PBE0-D3(BJ)//ωB97X-D3(BJ) run on gaseous SiH2MeCl, name: chloro(methyl)silane (remark: this method's mean absolute error is over its lab check's limit; the ion is at best metastable) finished: EA_ad = -0.46 eV
ωB97M-V//ωB97X-D3(BJ) run on gaseous NiCl(OH2), name: aquachloronickel (remark: not checked against measurements; a ground state's spin is unsure) finished: AEA (anion consists of loosely bound fragments) = 0.62 eV
r2SCAN-D4//ωB97X-D3(BJ) run on gaseous dmae, name: 2-dimethylaminoethoxyl radical (remark: this method's mean absolute error is over its lab check's limit) finished: EA_ad = 1.50 eV
CCSD(T)//ωB97X-D3(BJ) run on gaseous PH2(OSiMe3), name: (trimethylsiloxy)phosphine (remark: not checked against measurements; the ion is at best metastable) finished: EA_ad = -0.49 eV, vertical photodetachment energy of the anion = 1.94 eV
ωB97M-V//ωB97X-D3(BJ) run on gaseous AlBr2(thf), name: dibromo(tetrahydrofuran)aluminium (remark: not checked against measurements) finished: EA_ad = 1.72 eV
r2SCAN-D4//ωB97X-D3(BJ) run on gaseous Zr(MeCp)2Me(OMe), name: methoxo(methyl)bis(methylcyclopentadienyl)zirconium (remark: not checked against measurements; the ion is at best metastable) finished: EA_ad = 0.05 eV, vertical photodetachment energy of the anion = 0.40 eV
PBE0-D3(BJ)//ωB97X-D3(BJ) run on gaseous SiCpF3, name: (cyclopentadienyl)trifluorosilane (remark: not checked against measurements; the ion is at best metastable) finished: EA_ad = -0.17 eV, vertical photodetachment energy of the anion = 2.16 eV
ωB97M-V//ωB97X-D3(BJ) run on gaseous C6H4 (SMILES c1ccccc#1) (remark: not checked against measurements) finished: EA_ad = 0.72 eV
r2SCAN-D4//ωB97X-D3(BJ) run on gaseous ZrF4(thf), name: tetrafluoro(tetrahydrofuran)zirconium (remark: not checked against measurements; the ion is at best metastable; a dipole-bound anion wouldn't show in this basis) finished: EA_ad = -0.11 eV
CCSD(T)//ωB97X-D3(BJ) run on gaseous WSCl, name: chlorosulfidotungsten (remark: not checked against measurements; a ground state's spin is unsure) finished: EA_ad = 2.12 eV, vertical photodetachment energy of the anion = 2.16 eV
PBE0-D3(BJ)//ωB97X-D3(BJ) run on gaseous CH2FCH2F, name: 1,2-difluoroethane (remark: not checked against measurements; the ion is at best metastable; a dipole-bound anion wouldn't show in this basis) finished: AEA (anion consists of loosely bound fragments) = -0.69 eV
PBE0-D3(BJ)//ωB97X-D3(BJ) run on gaseous InMeF(dmp), name: (3-dimethylaminopropyl)fluoro(methyl)indium (remark: not checked against measurements; the ion is at best metastable; a dipole-bound anion wouldn't show in this basis) finished: electron affinity (adiabatic, anion rearranged) = -0.10 eV
B2GP-PLYP-D3(BJ)//ωB97X-D3(BJ) run on gaseous ZnEt2(NCMe), name: (acetonitrile)diethylzinc (remark: not checked against measurements; the ion is at best metastable; a dipole-bound anion wouldn't show in this basis) finished: EA_ad = -0.12 eV
CCSD(T)//ωB97X-D3(BJ) run on gaseous SeMe(NHMe), name: methyl(methylamido)selenium (remark: not checked against measurements; the ion is at best metastable) finished: AEA (anion consists of loosely bound fragments) = -0.06 eV, vertical detachment energy (VDE) of the anion as a loosely bound fragment complex = 2.20 eV
ωB97M-V//ωB97X-D3(BJ) run on gaseous TiCpCl, name: chloro(cyclopentadienyl)titanium (remark: not checked against measurements; a ground state's spin is unsure) finished: EA_ad = 0.47 eV, vertical photodetachment energy of the anion = 0.49 eV
ωB97M-V//ωB97X-D3(BJ) run on gaseous SiF2BrI, name: bromodifluoroiodosilane (remark: not checked against measurements) finished: EA_ad = 1.14 eV, vertical photodetachment energy of the anion = 2.78 eV